Computed values

When ordered PbS₀.₅Se₀.₅ (space group I4̄2d) is calculated with DFT-LDA, the E_form is -0.24 eV/atom.
When Ca₄BiTe₂Br (space group I4/mmm) (pressurized to 1 GPa) is calculated with r²SCAN+D3(BJ)-ATM+SOC, the mean atomic volume is 30.8 Å3/atom.
We ran PET-MAD-S 1.6 (machine-learned potential) on CsRb₃H₄Po₄ (space group Imm2) and found that its lowest zone-center optical phonon frequency (negative if imaginary) is -87.09 cm-1.
We ran CHGNet 0.3.0 (machine-learned potential) on Ni₃V₂O₈ (space group P1̄) and found that its K0 is 43 GPa. In experiments on Ni3V2O8 (orthorhombic kagome staircase, Cmce), the bulk modulus is 139 GPa (298 K, third-order Birch-Murnaghan fit, synchrotron X-ray diffraction).